Calculated properties

| Crystal | System | Theory | Remark | log₁₀ of the reaction probability per gas-surface collision at 300 °C, without blocking by the layer |
|---|---|---|---|---|
| surface reaction CH3OH* → CH2OH* + H* over Ru(0001) at a chd coverage of 1.9 per nm² | 1.59 nm² cell, chd: 1,3-cyclohexadiene | harmonic transition-state theory on optB88-vdW//rev-vdW-DF2 | the same calculation in rev-vdW-DF2 missed its lab check on clean surfaces' barriers; any barrier to entering the layer is left out | -4.6 |
| the reaction Rh(EtCp)(cod)* → Rh(cyclo[CCH2CH2CHCHCH2CH2CH])(EtCp)* + H* on Rh(211) precovered with 7.3 CO per nm² | 1.78 nm² cell, cod: 1,5-cyclooctadiene | harmonic transition-state theory on RPBE//rev-vdW-DF2 | may be too fast, as any rise to the separated fragments isn't counted | -28.7 |
| the reaction MoOF4* → MoOF3* + F* on Mo(110) precovered with 10.7 O per nm² | 1.12 nm² cell | harmonic transition-state theory on r²SCAN+rVV10//rev-vdW-DF2 | the same calculation in rev-vdW-DF2 missed its lab check on clean surfaces' barriers; the layer has a lower arrangement that the search missed; the layer rearranges into a higher form than its reference, and a lower one may exist | 0.0 |
| the reaction Ir(EtCp)(cod)* → Ir(cyclo[CCH2CH2CHCHCH2CH2CH])(EtCp)* + H* on Ir(211) precovered with 7.7 CO per nm² | 1.82 nm² cell, cod: 1,5-cyclooctadiene | harmonic transition-state theory on RPBE//rev-vdW-DF2 | the barrier may be too high, as the path starts above the reactants' lowest state; any barrier to entering the layer is left out; may be too fast, as any rise to the separated fragments isn't counted | -38.2 |
| loss of CH3 from adsorbed AlH(CH3)2, giving AlH(CH3)* and CH3*, on Al-terminated Al3Ti(110) already carrying 3.6 N(CH3)2 per nm² | supercell area of 1.4 nm² | harmonic transition-state theory on r²SCAN+rVV10//rev-vdW-DF2 | the same calculation in rev-vdW-DF2 missed its lab check on clean surfaces' barriers; the saddle has no imaginary mode on a rigid slab; the layer rearranges into a higher form than its reference, and a lower one may exist; any barrier to entering the layer is left out | 0.0 |